Relaxed structures from a DFT study of interstitial O near the interface of ZrO2/SiO2 on Si(001)

They can include metastable forms and reference structures, such as a clean host or a free molecule. Learned potentials proposed many of the starting structures, and made any amorphous part.

A periodic cell (H4O131Si122Zr33), relaxed in r2SCAN:
290
Lattice="10.8885 0 0 0 10.8885 0 1.0815 -0.3679 38.1182" pbc="T T T"
O 2.887 2.718 0.188
O 8.366 8.134 0.245
Si 4.067 3.843 0.333
Si 9.517 9.283 0.315
Si 2.046 7.034 0.386
Si 1.622 1.722 0.454
Si 4.14 9.381 0.451
Si 7.556 1.794 0.607
Si 7.249 6.992 0.55
Si 9.222 3.576 0.651
Si 2.859 0.042 1.647
Si 0.29 8.137 1.573
Si 5.712 2.771 1.689
Si 8.525 0.023 1.764
Si 8.347 5.386 1.836
Si 3.06 5.457 1.751
Si 5.668 8.201 1.787
Si 0.138 2.758 1.897
Si 4.305 1.37 3.01
Si 9.825 6.793 3.034
Si 1.567 9.522 3.036
Si 1.595 4.155 3.108
Si 7.069 9.576 3.09
Si 9.819 1.295 3.242
Si 6.961 4.101 3.193
Si 4.373 6.801 3.161
Si 5.659 0.024 4.425
Si 2.961 2.732 4.41
Si 2.945 8.183 4.425
Si 8.438 8.162 4.405
Si 8.38 2.705 4.481
Si 0.247 5.485 4.479
Si 0.29 10.827 4.531
Si 5.674 5.462 4.567
Si 1.637 1.367 5.824
Si 7.009 1.362 5.822
Si 4.279 4.077 5.837
Si 9.762 4.089 5.815
Si 1.598 6.841 5.822
Si 7.086 6.832 5.838
Si 4.315 9.538 5.803
Si 9.764 9.493 5.834
Si 2.977 0.012 7.198
Si 8.388 -0.008 7.152
Si 0.24 2.721 7.169
Si 5.661 2.726 7.177
Si 8.417 5.446 7.201
Si 2.936 5.465 7.173
Si 0.231 8.153 7.202
Si 5.689 8.184 7.175
Si 9.74 1.356 8.515
Si 1.585 4.109 8.53
Si 7.022 4.079 8.537
Si 4.318 6.803 8.531
Si 1.593 9.524 8.538
Si 7.051 9.542 8.542
Si 4.337 1.375 8.562
Si 9.766 6.803 8.576
Si 5.714 0.019 9.906
Si 11.077 -0.027 9.871
Si 8.367 2.701 9.89
Si 2.974 2.778 9.877
Si 5.669 5.439 9.903
Si 11.117 5.435 9.923
Si 2.97 8.173 9.895
Si 8.388 8.171 9.918
Si 1.579 1.376 11.116
Si 9.7 4.078 11.236
Si 4.371 9.532 11.235
Si 7.044 1.353 11.327
Si 4.335 4.097 11.314
Si 1.601 6.813 11.257
Si 7.008 6.811 11.264
Si 9.723 9.531 11.309
Si 2.984 0.08 12.443
Si 11.073 2.649 12.476
Si 2.978 5.505 12.645
Si 8.354 5.454 12.618
Si 11.124 8.164 12.62
Si 8.342 -0.045 12.738
Si 5.692 2.72 12.702
Si 5.693 8.177 12.668
Si 1.54 4.034 13.755
Si 1.681 9.601 13.784
Si 4.292 1.304 13.978
Si 9.794 1.32 13.972
Si 9.745 6.808 13.977
Si 7.024 4.115 14.073
Si 4.264 6.914 14.081
Si 7.008 9.477 14.196
Si 2.631 2.506 15.109
Si 10.95 5.176 15.12
Si 0.566 0.174 15.201
Si 8.736 2.964 15.237
Si 3.284 8.76 15.262
Si 5.101 10.389 15.289
Si 5.853 5.761 15.35
Si 8.243 7.841 15.496
O 1.577 1.377 15.656
O 9.857 4.076 15.728
O 7.064 6.757 15.811
H 0.855 5.804 16.199
O 3.056 3.324 16.448
O 8.173 2.194 16.566
O 11.197 10.229 16.595
H 5.378 -0.068 16.691
O 2.483 8.622 16.721
O 5.093 5.414 16.752
O 8.909 8.109 16.981
Si 1.28 9.341 17.567
O 6.476 3.584 17.931
Si 2.58 3.381 17.993
O 10.015 5.917 18.009
Si 7.85 2.736 18.056
O 1.058 3.981 18.108
Si 5.295 4.665 18.159
Si 9.773 7.507 18.226
O 11.216 8.238 18.269
O 2.655 1.898 18.607
O 9.22 3.479 18.55
O 3.815 4.209 18.676
Si 10.494 4.507 18.674
O 1.971 10.248 18.714
O 7.424 1.534 19.022
O 5.905 5.605 19.33
Si 2.053 0.745 19.549
O 8.975 7.739 19.648
O 11.438 1.241 19.93
O 6.613 10.106 20.008
O 10.726 4.773 20.244
Si 7.508 0.559 20.293
O 9.099 0.241 20.459
Si 6.356 5.214 20.838
O 2.929 0.56 20.891
Si 10.36 1.013 21.087
O 7.807 4.567 21.09
Si 9.17 8.005 21.242
Zr 5.942 8.827 21.345
O 5.285 4.155 21.477
O 6.331 6.672 21.564
O 10.368 8.95 21.575
O 7.065 1.21 21.697
O 3.247 5.75 21.723
Zr 9.7 4.469 21.847
O 9.996 2.406 21.903
O 4.097 8.233 21.957
O 9.297 6.608 22.111
O 7.832 8.608 22.056
O 2.85 3.14 22.189
Si 3.894 4.358 22.241
O 1.507 7.645 22.232
O 10.994 0.265 22.384
Si 2.985 7.164 22.45
O 5.307 10.317 22.627
Zr 3.145 1.012 22.81
O 11.276 4.826 23.177
Zr 11.534 9.206 23.175
O 2.533 9.945 23.347
Zr 7.556 6.64 23.387
Zr 6.564 0.86 23.599
O 4.875 1.966 23.66
O 1.574 1.801 23.773
O 3.848 4.582 23.897
O 6.446 5.014 23.926
Zr 10.395 1.522 24.009
O 8.835 4.87 23.987
O 8.387 2.004 24.066
O 3.31 7.183 24.118
O 5.855 7.622 24.12
Zr 1.833 3.824 24.176
Zr 4.399 9.195 24.206
Zr 10.396 6.011 24.812
O 11.428 7.824 24.76
O 10.604 10.6 24.828
O 8.693 7.458 24.858
O 6.215 10.148 24.952
O 3.692 0.306 25.147
Zr 7.501 3.622 25.141
Zr 5.004 5.934 25.085
O 10.943 3.098 25.283
O 1.354 5.455 25.54
O 6.569 1.68 25.626
Zr 4.514 2.21 25.807
O 2.677 3.008 25.923
O 5.565 4.012 26.056
Zr 2.102 7.301 26.114
O 3.688 8.744 26.118
O 6.67 6.274 26.449
O 3.721 6.006 26.627
O 8.562 9.772 26.618
O 9.749 5.995 26.696
Zr 6.761 -0.221 26.853
Zr 8.266 7.595 26.875
Zr 10.479 10.417 26.905
O 1.444 0.795 26.986
O 7.974 3.747 27.05
O 1.259 9.134 26.985
Zr 3.01 10.462 27.005
O 9.891 1.474 27.123
Zr 0.884 2.746 27.166
O 4.696 0.879 27.441
O 6.434 8.838 27.681
Zr 6.481 4.91 28.038
O 9.964 7.965 28.105
O 1.831 6.841 28.161
O 7.25 1.135 28.316
O 10.378 3.944 28.326
O 2.242 3.713 28.356
Zr 8.885 2.485 28.565
O 4.88 3.678 28.619
Zr 3.33 5.451 28.619
O 8.009 6.199 28.687
Zr 9.955 5.902 28.878
O 5.16 6.398 29.009
O 2.822 9.626 28.976
O 10.582 10.336 29.034
Zr 0.839 8.535 29.109
Zr 5.575 1.846 29.369
O 11.648 1.879 29.483
O 7.285 3.479 29.567
Zr 5.752 8.35 29.55
O 5.364 10.515 29.815
O 3.646 1.506 29.977
Zr 2.213 2.945 30.261
O 11.045 7.011 30.268
O 9.192 1.851 30.479
O 2.642 5.077 30.456
O 7.412 8.304 30.499
Zr 3.538 10.354 30.681
Zr 10.856 0.489 30.78
O 9.528 4.67 30.945
O 1.039 9.426 31.028
O 4.447 8.51 31.122
O 5.887 2.349 31.43
Zr 7.903 3.284 31.586
O 1.938 0.938 31.793
O 1.002 3.679 31.878
O 4.433 4.285 32.034
Si 7.777 8.536 32.057
O 3.36 3.223 32.182
Si 10.553 4.539 32.179
O 7.04 4.98 32.287
O 9.267 8.046 32.301
Zr 11.238 7.957 32.334
O 2.468 7.222 32.433
O 7.49 10.08 32.434
O 9.919 0.145 32.527
Zr 2.472 5.214 32.609
Si 4.911 2.66 32.709
O 11.219 5.883 32.775
O 7.871 1.806 32.904
O 6.692 7.68 32.943
O 3.186 9.903 32.886
Si 8.43 0.321 33.142
O 4.258 1.196 33.118
Si 2.754 0.545 33.18
Zr 4.101 8.022 33.236
O 9.763 3.688 33.341
Si 6.52 6.064 33.351
O 4.905 6.171 33.478
O 5.467 3.288 34.102
O 11.27 8.738 34.165
O 1.928 0.818 34.51
O 2.438 5.261 34.575
O 7.368 5.861 34.71
O 8.268 0.091 34.755
Si 10.015 3.475 34.983
O 3.321 7.719 35.051
O 11.537 2.903 35.31
O 8.816 2.54 35.506
O 9.315 7.52 35.476
O 3.501 2.554 35.572
Si 5.134 2.782 35.619
O 9.739 4.94 35.596
Si 2.436 6.481 35.65
Si 10.81 8.175 35.601
Si 1.974 1.961 35.668
Si 8.593 6.095 35.734
Si 7.844 1.26 35.792
O 6.226 1.562 35.788
O 11.819 6.973 35.986
O 10.87 9.255 36.841
O 5.466 3.802 36.852
O 1.889 1.25 37.125
O 2.912 5.885 37.087
O 7.91 6.03 37.205
O 8.219 0.77 37.277
H 10.807 3.622 37.447
H 5.874 9.589 37.361
O 4.152 7.869 38.084

A periodic cell (H4O131Si122Zr33, charge -1, net moment 1 μB), relaxed in r2SCAN:
290
Lattice="10.8885 0 0 0 10.8885 0 1.0815 -0.3679 38.1182" pbc="T T T"
O 8.34 8.158 0.24
O 2.843 2.711 0.26
Si 4.027 3.829 0.301
Si 2.026 7.021 0.333
Si 9.509 9.285 0.267
Si 1.577 1.698 0.416
Si 7.211 6.995 0.353
Si 4.112 9.399 0.414
Si 7.536 1.821 0.617
Si 9.208 3.59 0.621
Si 2.834 0.043 1.645
Si 0.264 8.12 1.561
Si 5.679 2.78 1.708
Si 3.034 5.454 1.743
Si 5.658 8.183 1.709
Si 8.508 0.02 1.751
Si 8.29 5.408 1.751
Si 0.106 2.752 1.881
Si 4.275 1.366 3.003
Si 9.775 6.783 2.986
Si 1.541 9.512 3.015
Si 7.043 9.556 3.04
Si 1.57 4.144 3.082
Si 4.361 6.808 3.118
Si 9.793 1.295 3.23
Si 6.941 4.129 3.164
Si 5.64 0.009 4.404
Si 2.934 2.729 4.411
Si 2.929 8.18 4.41
Si 8.409 8.156 4.387
Si 8.353 2.717 4.467
Si 0.205 5.476 4.45
Si 0.267 10.822 4.521
Si 5.649 5.472 4.553
Si 1.611 1.359 5.817
Si 6.986 1.356 5.798
Si 4.26 4.077 5.822
Si 9.74 4.085 5.805
Si 1.57 6.829 5.791
Si 7.062 6.831 5.828
Si 4.295 9.532 5.789
Si 9.739 9.485 5.816
Si 8.365 -0.014 7.143
Si 2.957 0.005 7.195
Si 0.217 2.714 7.168
Si 5.639 2.718 7.169
Si 8.393 5.44 7.197
Si 2.909 5.458 7.163
Si 0.21 8.144 7.19
Si 5.667 8.18 7.175
Si 9.718 1.346 8.51
Si 1.565 4.1 8.527
Si 7.002 4.068 8.531
Si 4.295 6.795 8.522
Si 1.573 9.513 8.529
Si 7.031 9.535 8.539
Si 4.316 1.369 8.558
Si 9.747 6.795 8.57
Si 5.695 0.013 9.91
Si 11.057 -0.039 9.87
Si 8.348 2.69 9.895
Si 2.954 2.768 9.884
Si 5.646 5.428 9.902
Si 11.096 5.425 9.927
Si 2.951 8.163 9.895
Si 8.369 8.16 9.922
Si 1.558 1.362 11.12
Si 9.684 4.064 11.242
Si 4.354 9.519 11.235
Si 7.026 1.344 11.332
Si 4.318 4.088 11.32
Si 1.585 6.802 11.257
Si 6.989 6.793 11.268
Si 9.707 9.519 11.31
Si 2.964 0.064 12.453
Si 11.056 2.634 12.495
Si 8.332 5.429 12.636
Si 11.108 8.148 12.627
Si 8.328 -0.058 12.745
Si 5.678 2.712 12.714
Si 2.961 5.498 12.656
Si 5.678 8.164 12.676
Si 1.528 4.024 13.766
Si 1.667 9.582 13.793
Si 4.277 1.291 13.98
Si 9.776 1.3 13.988
Si 9.731 6.786 13.978
Si 7.008 4.09 14.104
Si 4.25 6.906 14.093
Si 7 9.46 14.2
Si 2.624 2.5 15.131
Si 10.935 5.159 15.139
Si 0.552 0.152 15.224
Si 8.717 2.923 15.289
Si 3.276 8.759 15.284
Si 5.098 10.385 15.294
Si 5.834 5.748 15.378
Si 8.245 7.825 15.512
O 1.56 1.367 15.63
O 9.841 4.052 15.713
O 7.056 6.747 15.791
H 0.847 5.798 16.202
O 3.05 3.3 16.464
O 8.185 2.139 16.61
O 11.204 10.22 16.612
H 5.383 -0.066 16.689
O 2.492 8.643 16.735
O 5.068 5.422 16.764
O 8.928 8.093 16.968
Si 1.29 9.349 17.615
O 6.471 3.574 17.836
Si 2.573 3.362 18.026
O 10.021 5.904 17.988
Si 7.833 2.725 18.104
O 1.051 3.971 18.085
Si 5.304 4.649 18.175
Si 9.782 7.49 18.243
O 11.232 8.214 18.252
O 9.213 3.483 18.532
O 2.645 1.88 18.627
O 3.819 4.194 18.673
Si 10.494 4.501 18.698
O 1.973 10.258 18.744
O 7.358 1.588 19.112
O 5.957 5.568 19.314
Si 2.066 0.746 19.629
O 8.981 7.75 19.632
O 11.446 1.237 19.972
O 6.599 10.127 20.064
O 10.751 4.777 20.242
O 9.091 0.297 20.448
Si 7.484 0.579 20.383
O 2.953 0.567 20.944
Si 6.395 5.223 20.854
Si 10.349 1.033 21.13
O 7.841 4.557 21.076
Si 9.201 8.033 21.237
Zr 5.939 8.847 21.436
O 5.285 4.187 21.456
O 6.391 6.704 21.514
O 10.415 8.978 21.503
O 3.234 5.763 21.676
O 4.073 8.228 21.698
O 7.073 1.183 21.803
O 10.009 2.437 21.923
Zr 9.738 4.489 21.893
O 9.335 6.625 22.076
O 7.89 8.63 22.072
O 2.876 3.146 22.207
Si 3.893 4.389 22.231
O 1.517 7.679 22.183
O 10.951 0.272 22.424
Si 3.005 7.209 22.363
O 5.288 10.319 22.731
Zr 3.207 1.049 22.902
O 11.312 4.829 23.201
Zr 0.662 9.212 23.163
Zr 7.607 6.697 23.375
O 2.549 9.947 23.382
Zr 6.542 0.842 23.741
O 4.902 1.986 23.685
O 1.584 1.808 23.795
O 6.465 5.084 23.817
O 3.842 4.661 23.867
O 8.859 4.867 23.95
O 3.35 7.269 24.034
O 5.875 7.704 24.013
Zr 10.41 1.531 24.081
O 8.396 1.985 24.094
Zr 1.882 3.82 24.226
Zr 4.389 9.257 24.314
O 11.436 7.79 24.717
O 10.619 10.586 24.831
Zr 10.396 5.968 24.869
O 8.743 7.437 24.862
Zr 5.028 5.987 25.015
Zr 7.476 3.628 25.052
O 6.178 10.122 25.132
O 3.697 0.345 25.206
O 10.979 3.129 25.319
O 1.369 5.458 25.581
O 6.536 1.723 25.661
O 5.579 4.073 25.906
O 2.717 3.025 25.955
Zr 4.584 2.22 26.12
Zr 2.092 7.322 26.079
O 3.691 8.728 26.17
O 6.702 6.226 26.355
O 3.719 6.041 26.548
O 8.549 9.704 26.647
O 9.743 5.959 26.748
O 8.029 3.706 26.947
Zr 8.258 7.558 26.901
Zr 10.436 10.417 26.904
O 1.449 0.806 26.986
O 1.21 9.113 26.975
O 9.924 1.486 27.083
Zr 2.96 10.431 27.053
Zr 6.664 10.419 27.106
Zr 0.914 2.74 27.225
O 4.747 0.596 27.527
Zr 6.448 4.726 27.874
O 6.569 8.573 27.884
O 5.009 3.172 28.104
O 1.813 6.876 28.142
O 9.918 7.898 28.195
O 7.345 1.04 28.276
O 2.309 3.682 28.412
O 10.376 3.932 28.367
Zr 8.881 2.439 28.538
Zr 3.218 5.474 28.531
O 7.889 6.206 28.701
O 5.15 5.973 28.884
Zr 9.867 5.858 28.954
O 2.75 9.673 29.017
O 10.598 10.344 28.981
Zr 11.663 8.518 29.134
Zr 5.693 1.729 29.434
O 0.846 1.886 29.512
O 7.265 3.426 29.514
Zr 6.214 7.596 29.839
O 5.579 -0.252 29.914
O 3.732 1.491 30.028
O 11.021 6.928 30.295
O 9.213 1.778 30.433
Zr 2.338 2.914 30.364
O 2.851 5.099 30.447
O 7.593 8.78 30.603
Zr 3.817 10.249 30.584
Zr 10.878 0.482 30.758
O 4.604 8.35 30.934
O 9.537 4.643 30.995
O 11.713 9.366 31.045
O 6.791 6.365 31.254
O 5.901 2.388 31.465
Zr 7.931 3.214 31.63
O 1.897 0.939 31.783
O 1.104 3.744 31.851
O 3.6 3.439 32.155
Si 10.62 4.524 32.188
Si 7.701 8.659 32.208
Zr 11.125 7.908 32.344
O 2.467 7.267 32.402
O 9.143 8.001 32.532
O 9.982 0.169 32.558
Zr 2.62 5.265 32.559
Si 4.857 2.612 32.698
O 7.045 4.505 32.691
O 3.278 9.867 32.739
O 7.482 10.162 32.738
O 11.231 5.869 32.829
Si 6.526 6.066 32.881
O 7.926 1.815 33.033
O 4.816 6.006 32.997
O 6.432 7.917 33.045
Si 2.748 0.481 33.094
O 4.228 1.172 33.119
Zr 4.218 7.992 33.111
Si 8.545 0.357 33.248
O 9.891 3.585 33.329
O 5.349 3.3 34.09
O 11.366 8.792 34.148
O 7.425 6.135 34.389
O 1.96 0.737 34.479
O 2.485 5.219 34.567
O 8.507 0.172 34.888
Si 10.045 3.503 34.963
O 3.547 7.616 35.007
O 11.543 2.864 35.356
O 9.737 5.01 35.472
Si 8.579 6.189 35.481
O 9.424 7.574 35.485
Si 1.968 1.886 35.621
O 8.836 2.652 35.626
Si 5.113 2.757 35.575
Si 2.551 6.465 35.575
Si 10.917 8.207 35.558
O 3.498 2.462 35.653
Si 7.89 1.338 35.797
O 6.262 1.589 35.753
O 1.088 7.061 35.989
O 5.433 3.768 36.849
O 10.931 9.279 36.842
O 7.88 6.106 37.001
O 1.859 1.182 37.113
O 2.963 5.852 37.064
O 8.146 0.829 37.322
H 5.824 9.616 37.325
H 10.815 3.637 37.428
O 4.1 7.896 38.108

A periodic cell (H4O131Si122Zr33), relaxed in r2SCAN:
290
Lattice="10.8885 0 0 0 10.8885 0 1.0815 -0.3679 38.1182" pbc="T T T"
O 2.904 2.698 0.186
O 8.399 8.118 0.249
Si 4.08 3.828 0.297
Si 9.536 9.284 0.326
Si 2.068 7.021 0.38
Si 4.167 9.362 0.441
Si 1.662 1.679 0.468
Si 7.567 1.782 0.607
Si 7.297 6.962 0.559
Si 9.255 3.543 0.661
Si 0.315 8.127 1.569
Si 2.902 0.017 1.661
Si 5.729 2.769 1.678
Si 3.083 5.438 1.736
Si 8.534 0.011 1.768
Si 8.391 5.362 1.848
Si 5.692 8.17 1.77
Si 0.169 2.721 1.901
Si 4.337 1.361 3.011
Si 9.859 6.78 3.038
Si 1.594 9.502 3.038
Si 1.621 4.135 3.1
Si 7.086 9.551 3.084
Si 9.838 1.272 3.247
Si 6.984 4.085 3.191
Si 4.396 6.777 3.152
Si 5.684 0.007 4.422
Si 2.985 2.717 4.409
Si 8.46 8.145 4.403
Si 2.972 8.162 4.422
Si 8.401 2.688 4.481
Si 0.277 5.466 4.477
Si 0.313 10.806 4.532
Si 5.698 5.446 4.564
Si 7.033 1.343 5.821
Si 1.658 1.352 5.821
Si 4.303 4.062 5.835
Si 9.784 4.075 5.811
Si 1.625 6.823 5.821
Si 7.108 6.817 5.836
Si 4.336 9.523 5.799
Si 9.785 9.475 5.834
Si 2.998 -0.003 7.194
Si 8.412 -0.024 7.152
Si 0.262 2.707 7.166
Si 5.683 2.71 7.174
Si 2.961 5.449 7.173
Si 8.439 5.431 7.198
Si 0.254 8.135 7.199
Si 5.711 8.171 7.173
Si 9.761 1.343 8.514
Si 1.605 4.096 8.528
Si 7.042 4.065 8.533
Si 4.34 6.791 8.53
Si 1.612 9.511 8.535
Si 7.072 9.529 8.541
Si 4.356 1.362 8.559
Si 9.787 6.789 8.574
Si 5.734 0.007 9.903
Si 11.097 -0.04 9.868
Si 8.386 2.688 9.887
Si 2.994 2.764 9.874
Si 5.69 5.426 9.9
Si 11.137 5.422 9.92
Si 2.99 8.161 9.892
Si 8.408 8.159 9.915
Si 1.598 1.364 11.114
Si 9.717 4.068 11.233
Si 4.388 9.523 11.232
Si 7.062 1.343 11.324
Si 4.353 4.087 11.311
Si 1.619 6.803 11.253
Si 7.026 6.8 11.261
Si 9.742 9.52 11.306
Si 3.003 0.071 12.443
Si 11.09 2.639 12.471
Si 8.372 5.444 12.616
Si 2.996 5.496 12.641
Si 11.142 8.154 12.617
Si 8.36 -0.055 12.734
Si 5.71 2.71 12.7
Si 5.709 8.167 12.664
Si 1.555 4.027 13.749
Si 1.697 9.593 13.782
Si 4.309 1.298 13.979
Si 9.808 1.313 13.968
Si 9.761 6.801 13.975
Si 7.039 4.109 14.071
Si 4.278 6.909 14.078
Si 7.023 9.469 14.19
Si 2.644 2.501 15.105
Si 10.966 5.169 15.116
Si 0.58 0.168 15.195
Si 8.752 2.958 15.233
Si 5.866 5.757 15.346
Si 3.298 8.756 15.264
Si 5.117 10.383 15.288
Si 8.255 7.836 15.49
O 1.593 1.369 15.651
O 9.875 4.068 15.725
O 7.08 6.749 15.808
H 0.872 5.796 16.196
O 3.056 3.327 16.444
O 8.188 2.189 16.562
O 11.207 10.224 16.588
H 5.399 -0.078 16.689
O 5.099 5.416 16.745
O 2.498 8.627 16.725
O 8.919 8.115 16.974
Si 1.289 9.343 17.566
O 6.477 3.579 17.912
Si 7.854 2.737 18.047
Si 2.58 3.384 17.989
O 10.018 5.921 18.002
O 1.059 3.987 18.109
Si 5.299 4.661 18.151
Si 9.78 7.512 18.221
O 11.226 8.237 18.265
O 9.217 3.488 18.548
O 2.653 1.901 18.601
O 3.818 4.21 18.669
Si 10.494 4.513 18.671
O 1.968 10.255 18.716
O 7.428 1.537 19.015
O 5.912 5.595 19.324
Si 2.044 0.755 19.547
O 8.982 7.752 19.64
O 11.428 1.256 19.918
O 6.611 10.119 20.009
O 10.719 4.784 20.242
Si 7.502 0.574 20.294
O 9.092 0.263 20.48
Si 6.338 5.218 20.842
O 2.915 0.576 20.892
Si 10.362 1.036 21.09
O 7.791 4.577 21.112
Si 9.161 8.023 21.235
Zr 5.924 8.839 21.338
O 5.255 4.168 21.476
O 6.309 6.684 21.551
O 10.343 8.985 21.579
O 7.044 1.234 21.688
O 3.222 5.765 21.723
Zr 9.693 4.489 21.848
O 9.995 2.427 21.907
O 4.075 8.249 21.942
O 7.815 8.613 22.044
O 9.294 6.626 22.104
O 2.818 3.153 22.189
Si 3.863 4.37 22.24
O 1.484 7.666 22.223
O 11.021 0.3 22.381
Si 2.962 7.183 22.44
O 5.295 10.33 22.617
Zr 3.119 1.037 22.812
O 11.262 4.838 23.191
Zr 11.517 9.23 23.171
O 2.52 9.961 23.347
Zr 7.541 6.656 23.369
Zr 6.543 0.881 23.588
O 4.856 1.988 23.649
O 1.569 1.827 23.81
O 3.823 4.593 23.898
O 6.425 5.035 23.902
Zr 10.388 1.555 24.017
O 8.819 4.892 23.982
O 8.371 2.024 24.058
O 3.29 7.204 24.11
O 5.838 7.643 24.099
Zr 1.812 3.846 24.213
Zr 4.38 9.216 24.194
Zr 10.378 6.033 24.813
O 8.679 7.479 24.841
O 11.411 7.843 24.754
O 10.576 10.619 24.803
O 6.19 10.166 24.941
O 3.671 0.339 25.135
Zr 7.481 3.644 25.118
Zr 4.983 5.957 25.065
O 10.933 3.117 25.314
O 6.547 1.697 25.619
O 1.333 5.484 25.556
Zr 4.493 2.234 25.802
O 2.665 3.044 25.975
O 5.55 4.037 26.029
Zr 2.087 7.329 26.115
O 3.671 8.775 26.112
O 6.653 6.293 26.418
O 3.712 6.043 26.618
O 8.537 9.792 26.591
O 9.718 6.013 26.694
Zr 6.738 -0.206 26.837
Zr 8.239 7.618 26.851
Zr 10.457 10.436 26.881
O 1.409 0.814 26.951
O 7.954 3.772 27.029
O 1.229 9.148 26.972
Zr 2.971 10.489 26.989
O 9.864 1.491 27.113
Zr 0.877 2.762 27.224
O 4.663 0.899 27.435
O 6.433 8.842 27.665
Zr 6.446 4.928 28
O 9.921 7.981 28.102
O 1.823 6.883 28.176
O 7.219 1.147 28.293
O 10.333 3.959 28.342
O 2.193 3.775 28.424
Zr 8.845 2.498 28.534
O 4.846 3.683 28.557
Zr 3.306 5.484 28.62
O 7.955 6.228 28.676
Zr 9.891 5.907 28.873
O 5.163 6.404 28.98
O 2.726 9.714 28.973
O 10.551 10.365 28.988
Zr 11.664 8.543 29.113
Zr 5.544 1.887 29.328
O 11.68 1.901 29.486
O 7.237 3.472 29.541
Zr 5.76 8.34 29.524
O 5.364 10.524 29.79
O 3.64 1.53 29.994
Zr 2.246 2.985 30.345
O 10.954 6.997 30.268
O 9.159 1.864 30.446
O 2.781 5.131 30.497
O 7.365 8.298 30.566
Zr 3.542 10.391 30.631
Zr 10.808 0.498 30.735
O 9.439 4.645 31.002
O 4.358 8.495 30.999
O 11.758 9.405 31.024
O 5.776 2.472 31.392
Zr 7.837 3.243 31.564
O 1.838 0.936 31.783
O 0.97 3.734 31.827
O 3.435 3.396 32.21
Si 10.497 4.529 32.206
O 6.905 4.939 32.169
Si 7.614 8.422 32.16
Zr 11.067 7.951 32.342
O 9.774 0.01 32.408
O 2.28 7.283 32.431
O 9.07 7.874 32.474
Zr 2.428 5.23 32.609
O 7.331 9.946 32.623
Si 4.749 2.595 32.657
O 7.779 1.717 32.833
O 11.137 5.877 32.813
O 3.092 9.861 32.792
O 4.5 5.959 32.862
O 6.378 7.557 32.88
O 4.184 1.107 33.007
Si 8.345 0.24 33.13
Si 2.664 0.497 33.132
Si 6.104 5.914 33.119
Zr 3.975 8.022 33.081
O 9.812 3.611 33.382
O 5.383 3.28 33.991
O 11.211 8.808 34.145
O 1.946 0.702 34.528
O 2.417 5.228 34.591
O 7.842 5.415 34.627
O 6.413 5.754 34.746
O 8.343 0.118 34.76
Si 10.122 3.422 35.008
O 3.534 7.583 34.975
O 11.61 2.795 35.318
O 3.543 2.455 35.546
Si 5.154 2.788 35.546
O 9.43 7.461 35.538
O 8.879 2.561 35.555
Si 2.532 6.458 35.631
Si 10.876 8.231 35.605
O 6.284 1.607 35.689
Si 2.029 1.856 35.675
O 10.034 4.899 35.67
Si 7.891 1.285 35.782
Si 8.838 5.993 35.814
O 1.1 7.125 35.97
O 5.457 3.78 36.81
O 10.877 9.295 36.858
O 1.948 1.158 37.136
O 2.954 5.859 37.085
O 8.02 5.95 37.206
O 8.197 0.777 37.278
H 5.898 9.578 37.356
H 10.868 3.574 37.465
O 4.162 7.866 38.074
